DFT results

MgMnNiAl in No. 216; r²SCAN; calculated band gap Eg: 0.00 eV
FeF4 in Fdd2; r2SCAN+U; total magnetic moment per atom: 0.00 μB per atom
WC-type zirconium monosulfide in No. 187; r²SCAN; total magnetic moment per atom: 0.00 μB per atom
BaFe2OS2 in No. 59; GGA-PBE; calculated band gap Eg: 0.10 eV
Na2VF4 in No. 65; r2SCAN+U; mass density: 2.94 g/cm³; ΔE vs. competing phases: 30 meV per atom
A-type europium sesquioxide; r2SCAN+rVV10; maximum magnetic moment on an individual atom: 5.94 Bohr magnetons; magnetic polarization J: 1.98 T; ferromagnetic stabilization energy relative to the lowest competing magnetic order: 1 meV per magnetic atom
rutile rhodium(IV) oxide; r²SCAN; maximum spin polarization of the current over all directions: 0.0 %; max. AM spin splitting: 0.00 eV; average altermagnetic spin splitting: 0.000 eV
W2Cl6F in P42/mmc; r2SCAN+U; heat of formation: -1.19 eV/atom
YNiIr in Imma; r²SCAN; volume per atom: 16.4 Å^3/atom
chromic oxide in No. 155; r2SCAN+U; total magnetic moment per atom: 0.00 μB per atom
Y2Te3 in C2/m; HSE; calculated smallest valence-to-conduction band separation at the same k-point: 1.94 eV
Rb2LiGaBr6 in Fm-3m; HSE; calculated band gap Eg: 2.42 eV
Ti2MnFeCo4 in P4/mmm; r²SCAN; volume per atom: 12.4 Å^3/atom
Bi13O12Cl15 in P-1, no spin; r2SCAN+rVV10; heat of formation: -1.45 eV/atom
La8Ni4Al4I3 in P-6m2; PBEsol, quasi-harmonic to first order; direction-averaged linear CTE at 300 K from PBEsol: 12.8 10⁻⁶/K; average αL (PBEsol, 300–1000 K): 12.7 10⁻⁶/K; PBEsol Grüneisen parameter γ at 300 K: 0.96
thallium cobalt trichloride in No. 194; r2SCAN+rVV10; maximum magnetic moment on an individual atom: 2.57 Bohr magnetons; magnetic polarization J: 0.00 T; ferromagnetic stabilization energy relative to the lowest competing magnetic order: -68 meV per magnetic atom
CsTiI3 in P63/mmc; r2SCAN+rVV10; volume per atom: 38.8 Å^3/atom
NiCo3Fe2O8 in No. 12; r²SCAN; maximum magnetic moment on an individual atom: 3.52 Bohr magnetons; magnetic polarization J: 0.43 T; ferromagnetic stabilization energy relative to the lowest competing magnetic order: -145 meV per magnetic atom
Sc5NiBi3 in No. 193; r²SCAN; total magnetic moment per atom: 0.21 μB per atom
Lu2HgTe4 in No. 164; r2SCAN+rVV10; volume per atom: 34.1 Å^3/atom
RbMn2AsS in No. 107; HSE; maximum magnetic moment on an individual atom: 4.23 Bohr magnetons; magnetic polarization J: 0.00 T; ferromagnetic stabilization energy relative to the lowest competing magnetic order: -316 meV per magnetic atom
Ba2(NO3)(OH)3 in No. 189; HSE; calculated smallest valence-to-conduction band separation at the same k-point: 4.81 eV; mass density: 4.00 g/cm³; ΔE vs. competing phases: -10 meV per atom
Sm3O4Br in No. 123; GGA-PBE (remark: 4f moments left out); total magnetic moment per atom: 0.00 μB per atom
Tl2CO3·H2O in No. 5; r²SCAN; total magnetic moment per atom: 0.00 μB per atom